Calculated properties

Q: What does DFT-PBEsol give for In5AlSb3As3 (P3m1)?
A: The enthalpy of formation is -0.12 eV atom⁻¹.

Task: estimate the optB86b-vdW result for Bi2O7Ta2 (Fd-3m).
Answer: electronic DOS in a window of about ±0.4 eV centered on the Fermi energy 0.540 states/eV per atom

Q: What does DFT-PBEsol give for FeRe7 (Fm-3m)?
A: The total magnetic moment per atom is 0.09 μB per atom.

Task: estimate the PBE0 result for HfI2O (R3m) (external pressure of 1 GPa).
Answer: theoretical energy band gap 2.49 eV

Task: estimate the DFT (LDA) result for GeS (Pmma).
Answer: theoretical energy band gap 0.00 eV
When GeS (orthorhombic distorted rocksalt, Pnma) is measured, the band gap is 1.7 eV.

Q: What does MS2 give for AgCdKS2 (P2/c) (remark: doubtful: it includes the strain energy of another functional's geometry)?
A: The enthalpy of formation is -0.68 eV atom⁻¹.

Q: What does rev-vdW-DF2 give for Cl (Cmce) (external pressure of 1.5 GPa) (remark: doubtful)?
A: The hole effective mass (harmonic mean over directions) is 3.211 m_e.

Q: What does rev-vdW-DF2 give for VNbS2Se2 (P-3m1)?
A: The crystallographic density D_x is 5.259 g/cm^3, the mean nearest-neighbor separation is 2.481 angstrom, the unit cell dimension a is 3.338 angstrom, the length of lattice vector c is 11.97 angstrom and the Nb-site bond length averaged over the 6 nearest neighbours is 2.478 angstrom.